the vapor-phase elimination of atomic F from TiH$_2$F to give TiH$_2$ was studied in r2SCAN-D4//ωB97X-D3(BJ) (remark: not checked against measurements), where its dissociation energy at 0 K equals 6.38 eV.
the gas-phase dissociation Rh(EtCp)(CO) → Rh(CO) + EtCp was studied in B2GP-PLYP-D3(BJ)//ωB97X-D3(BJ) (remark: not checked against measurements; a ground state's spin is unsure), where its dissociation energy at 0 K equals 3.26 eV.
the vapor-phase elimination of atomic Br from RuBr$_4$ to give RuBr$_3$ was studied in PBE0-D3(BJ)//ωB97X-D3(BJ) (remark: not checked against measurements), where its dissociation energy at 0 K equals 2.06 eV.
Within PBE0-D3(BJ)//ωB97X-D3(BJ), the gas-phase dissociation InMe2(OiPr) → InMe(OiPr) + CH3 (remark: not checked against measurements) is found to have a dissociation energy at 0 K of 2.51 eV.
Within B2GP-PLYP-D3(BJ)//ωB97X-D3(BJ), the vapor-phase elimination of atomic H from InHF to give InF (remark: not checked against measurements) is found to have a dissociation energy at 0 K of 0.56 eV.
Within B2GP-PLYP-D3(BJ)//ωB97X-D3(BJ), the gas-phase dissociation RhMeCl2 → RhMeCl + Cl (remark: not checked against measurements; a ground state's spin is unsure) is found to have a dissociation energy at 0 K of 2.86 eV.
Within CCSD(T)//ωB97X-D3(BJ), the vapor-phase elimination of atomic F from SnF(OH)$_3$ to give Sn(OH)$_3$ (remark: not checked against measurements) is found to have a dissociation energy at 0 K of 4.93 eV.
the vapor-phase elimination of atomic F from AlF$_2$(NH$_2$) to give AlF(NH$_2$) was studied in PBE0-D3(BJ)//ωB97X-D3(BJ) (remark: not checked against measurements), where its dissociation energy at 0 K equals 6.51 eV.
Within CCSD(T)//ωB97X-D3(BJ), the vapor-phase elimination of atomic I from CoOI to give CoO (remark: not checked against measurements) is found to have a dissociation energy at 0 K of 2.76 eV.
Within r2SCAN-D4//ωB97X-D3(BJ), the gas-phase dissociation MoMe2 → MoMe + CH3 (remark: not checked against measurements) is found to have a dissociation energy at 0 K of 2.20 eV.
Within CCSD(T)//ωB97X-D3(BJ), the gas-phase dissociation Me2C=CH2 → CH3C(CH2)2 + H (parent molecule: isobutene) (remark: not checked against measurements) is found to have a dissociation energy at 0 K of 3.79 eV.
Within r2SCAN-D4//ωB97X-D3(BJ), the gas-phase dissociation RhMeCl → RhMe + Cl (remark: not checked against measurements; a ground state's spin is unsure) is found to have a dissociation energy at 0 K of 3.46 eV.
the vapor-phase elimination of atomic H from HNiPr$_2$ to give NiPr$_2$ (parent molecule: diisopropylamine) was studied in PBE0-D3(BJ)//ωB97X-D3(BJ) (remark: not checked against measurements), where its dissociation energy at 0 K equals 3.81 eV.
the gas-phase dissociation ZnMeI → ZnMe + I was studied in ωB97M-V//ωB97X-D3(BJ) (remark: not checked against measurements), where its dissociation energy at 0 K equals 3.42 eV.
the gas-phase dissociation TaOF → TaO + F was studied in ωB97M-V//ωB97X-D3(BJ) (remark: not checked against measurements; spin-contaminated), where its dissociation energy at 0 K equals 5.90 eV.
the gas-phase dissociation Et2S → CH3CHSCH2CH3 + H (parent molecule: diethyl sulfide) was studied in B2GP-PLYP-D3(BJ)//ωB97X-D3(BJ) (remark: not checked against measurements), where its dissociation energy at 0 K equals 3.81 eV.